Computed values

| Formula | Space group | System | Theory | Remark | Result |
|---|---|---|---|---|---|
| CoRh2Ir8 | C2/m | (100) surface plane, 13.2 Å film | r2SCAN+rVV10 | - | density of states within about 0.2 eV of the Fermi energy 1.114 states/eV per atom; spin polarisation of the electronic states near the Fermi level -11.34 %; maximum spin magnetic moment on a single atom 2.033 μB |
| CuCaF5 | C2/c | - | PBEsol+DMFT | not the ground state | long-time d-shell moment in the paramagnet (maximum over sites) 1.801 μB; largest instantaneous d-shell magnetic moment 1.848 μB |
| B3PAsSb | Cm | (010) surface plane, 3.4 Å film | r2SCAN | - | surface energy per unit area 1.1 J/m^2 |
| NiCuZn4Se8 | F-43m | - | WC | doubtful: it includes the strain energy of another functional's geometry | formation enthalpy -0.2 eV atom⁻¹ |
| BiRh4Sr2Sb3 | C222 | - | r2SCAN | - | density of states within about 0.4 eV of the Fermi energy 0.646 states/eV per atom |
| Ta2Mo3 | R-3m | - | r2SCAN | - | density of states within about 0.2 eV of the Fermi energy 0.444 states/eV per atom |
| AcAlS3 | C2/m | Cl substituting for S (next to 2 Al), 1 in 18 | r2SCAN | - | lattice constant a 12.22 Å; lattice parameter b 9.003 Å; lattice parameter c 4.470 Å; average of the 2 shortest interatomic distances from the doping site 2.429 Å; change in cell volume per atom -0.157 % |
| Cr2Ga2Se3S3 | Cm | - | vdW-DF2 | - | formation enthalpy -0.7 eV atom⁻¹ |
| AgPd5Sc4 | P4/mmm | (110) surface plane, 4.7 Å film | r2SCAN | - | computed bandgap energy 0.0 eV |
| Al5Se8 | - | film with its surfaces parallel to the (001) planes, about 10 Å thick, with S for the outermost Se | LDA | - | work function φ 5.8 eV |
| Ni2BaGe | R-3m | - | HSEsol | - | density of states within about 0.4 eV of the Fermi energy 0.514 states/eV per atom |
| PrCrO4 | I41/amd | - | PBEsol | - | formation enthalpy -2.6 eV atom⁻¹ |
| IrTi3 | Fm-3m | neutral B in an interstitial position, 32-atom cell | r2SCAN | - | largest host-atom relaxation distance 0.506 Å |
| Ti2Sn3S8Se2 | P3m1 | neutral S vacancy (site 2 of 8), 45-atom cell | r2SCAN0 | - | computed widest gap in the density of states around E_F 1.548 eV; computed gap between the highest occupied and lowest unoccupied levels 1.548 eV |
| RuTa2Sc | Immm | (010) surface plane, 4.5 Å film | PBEsol | - | density of states within about 0.2 eV of the Fermi energy 1.230 states/eV per atom |
| SrI2 | R-3m | - | DD-PBE0 | - | computed widest gap in the density of states around E_F 5.922 eV; computed gap between the highest occupied and lowest unoccupied levels 5.922 eV |